Cu$_2$TlAlSe$_2$S$_2$ (space group #1); SevenNet-l3i5 (machine-learned potential); transverse speed of sound in a polycrystal 1.905 km/s; elastic Debye temperature 226.5 K